Within ωB97M-V//r2SCAN+rVV10, the reaction [C2H5O]* + Hf(NEtMe)4 → NEtMe* + [C2H5O]Hf(NEtMe)3 (Hf(NEtMe)4 = tetrakis(ethylmethylamido)hafnium) at a full inhibitor layer of ethanol (bound by EtOH + OH* → C2H5O* + H2O; 5.9 per nm²) on amorphous HfO2 with 6.7 OH per nm² (1.19 nm² cell) (remark: not checked against measurements; one patch of a glass that a learned potential made) is found to have an energy change of reaction from isolated reactants to adsorbed products of -0.38 eV and a ΔEr for non-interacting reactants going to non-interacting products of 0.35 eV.
The reaction CH3S* + H2O → MeSH + OH* at a full inhibitor layer of methanethiol (bound by MeSH → CH3S* + ½ H2; 6.3 per nm²) on clean ruthenium (0001) surface (surface cell area 1.57 nm²) was studied in rev-vdW-DF2//r2SCAN+rVV10 (remark: r2SCAN+rVV10 missed its lab check on layers' densities and losses), where its energy change of reaction from isolated reactants to adsorbed products equals 0.61 eV, its ΔEr for non-interacting reactants going to non-interacting products equals 1.64 eV, its overall energy change from isolated reactants to isolated products (with annealing of the surface) equals 1.34 eV and its E_des of the gaseous product equals 1.03 eV.
The reaction O-H* + Ni(dmap)2 → O-Ni(dmap)* + Hdmap (Ni(dmap)2 = bis(1-dimethylamino-2-propoxo)nickel) on non-crystalline SiO2 with 4.1 surface OH groups per square nanometer (surface cell area 1.45 nm²) was studied in optB88-vdW//r2SCAN+rVV10 (remark: not checked against measurements; one patch of a glass that a learned potential made; the slab has a lower form), where its energy change of reaction from isolated reactants to adsorbed products equals -1.44 eV, its ΔEr for non-interacting reactants going to non-interacting products equals -0.13 eV and its E_des of the gaseous product equals 1.31 eV.
Within rev-vdW-DF2//r2SCAN+rVV10, the reaction Ru(PhEt)* + H2 → RuH(PhEt·H)* on amorphous MoO3 with 4.1 OH per nm² (a model of molybdenum's native oxide), carrying the product of Ru(PhEt)(Et-chd) → Ru(PhEt)* + Et-chd (surface cell area 1.46 nm²) (remark: not checked against measurements; one patch of a glass that a learned potential made; the precursor's own reaction is doubtful) is found to have an energy change of reaction from isolated reactants to adsorbed products of 0.09 eV.
The reaction [C6H6N]* + Ru(chd)(CO)3 → [C6H6N]Ru(chd)(CO)2* + CO (Ru(chd)(CO)3 = tricarbonyl(1,3-cyclohexadiene)ruthenium) at a full inhibitor layer of aniline (bound by aniline → C6H6N* + ½ H2; 4.5 per nm²), less one molecule per cell, on clean TiN (100) facet (surface cell area 1.78 nm²) was studied in r2SCAN+rVV10 (remark: not checked against measurements), where its energy change of reaction from isolated reactants to adsorbed products equals 0.73 eV.
Within rev-vdW-DF2//r2SCAN+rVV10, the reaction [C5H14NSi]* + HfCl4 → Cl* + [C5H14NSi]HfCl3* at a full inhibitor layer of (dimethylamino)trimethylsilane (bound by SiMe3(NMe2) → SiC5H14N* + ½ H2; 1.9 per nm²) on clean copper (110) surface (surface cell area 1.08 nm²) (remark: not checked against measurements) is found to have an energy change of reaction from isolated reactants to adsorbed products of -0.86 eV.
Within RPBE//r2SCAN+rVV10, the reaction C11H26NSi* + H2 → C11H27NSi + H* at a full inhibitor layer of (dimethylamino)dimethyl(octyl)silane (bound by SiMe2(nOct)(NMe2) → SiC11H26N* + CH3*; 1.3 per nm²) on clean tungsten (110) surface (surface cell area 1.48 nm²) (remark: r2SCAN+rVV10 missed its lab check on layers' densities and losses; the reference surface relaxed to a lower form) is found to have an energy change of reaction from isolated reactants to adsorbed products of 0.18 eV, a ΔEr for non-interacting reactants going to non-interacting products of -1.30 eV and an E_des of the gaseous product of -1.48 eV.
The reaction Ru(chd)(CO)2* + H2 → Ru(chd)(CO)(H2)* + CO on Ru(chd)(CO)2*-decorated amorphous Al2O3 (7.2 OH per nm²), made by Ru(chd)(CO)3 → Ru(chd)(CO)2* + CO (surface cell area 1.11 nm²) was studied in HSE06-D3(BJ)//r2SCAN+rVV10 (remark: not checked against measurements; one patch of a glass that a learned potential made; the slab has a lower form), where its energy change of reaction from isolated reactants to adsorbed products equals 1.00 eV, its ΔEr for non-interacting reactants going to non-interacting products equals 1.24 eV and its E_des of the gaseous product equals 0.23 eV.
The reaction Ge-H* + Ru(EtCp)2 → Ge-Ru(EtCp)* + EtCpH (Ru(EtCp)2 = bis(ethylcyclopentadienyl)ruthenium) on Si0.5Ge0.5(100)-(2×1) with the dangling bond of each dimer atom saturated by one H (surface cell area 1.22 nm²) was studied in rev-vdW-DF2//r2SCAN+rVV10 (remark: not checked against measurements; one random arrangement of the alloy), where its energy change of reaction from isolated reactants to adsorbed products equals 0.30 eV, its ΔEr for non-interacting reactants going to non-interacting products equals 1.65 eV, its overall energy change from isolated reactants to isolated products (with annealing of the surface) equals 1.56 eV and its E_des of the gaseous product equals 1.36 eV.
The reaction C5H7O2* + H2O → Hacac + OH* at a full inhibitor layer of acetylacetone (enol) (bound by Hacac + OH* → C5H7O2* + H2O; 2.5 per nm²) on disordered RuO2 on Ru(0001) with an OH density of 3.8 nm⁻² (ruthenium native-oxide model) (surface cell area 1.57 nm²) was studied in RPBE//r2SCAN+rVV10 (remark: r2SCAN+rVV10 missed its lab check on layers' densities and losses; its electronic state is in doubt; one patch of a glass that a learned potential made), where its ΔEr for non-interacting reactants going to non-interacting products equals -0.52 eV and its overall energy change from isolated reactants to isolated products (with annealing of the surface) equals -0.75 eV.
The reaction Mo(PhEt)(PhEt·H)* + H2 → MoH(PhEt)(PhEt·H)* + H* (with that H on an atom that held the fragment) on β-Si3N4(0001) with 6.0 OH and 6.0 NH per nm², carrying the product of O-H* + Mo(PhEt)2 → O-Mo(PhEt)(PhEt·H)* (1.50 nm² cell) was studied in rev-vdW-DF2//r2SCAN+rVV10 (remark: not checked against measurements; a product has no bond to the surface, and might desorb; other bonds change too; the reference surface relaxed to a lower form; the slab has a lower form; the surface rearranged as it relaxed), where its energy change of reaction from isolated reactants to adsorbed products equals -0.54 eV.